Calculations on one N atom replacing one O atom in a-InGaZnO$_{4}$ (O site originally coordinated by Ga (1.86 Å), Zn (1.97 Å) and In (2.21 Å)) with DD-PBE0 (remark: a learned potential made the glass; not checked against measurements, and a related check on crystals missed; a single hole may be bound too weakly; one site in one model) yield an effective Hubbard correlation energy U of the defect of -0.46 eV.
With r2SCAN, we obtain for interstitial H near the interface of SiO2 on the polar faces of 4H-SiC (2.4 Å into the 4H-SiC from interface 2, the C face, (000-1), of 4H-SiC against SiO2, bonded to 1 C + 1 Si at charge +1, bonded to 1 C at charge -1) (remark: one site in one model; the same calculation in HSE06 missed its lab check) a Hubbard U of the defect level, U_eff, with q = 0 as the middle charge state of 1.85 eV.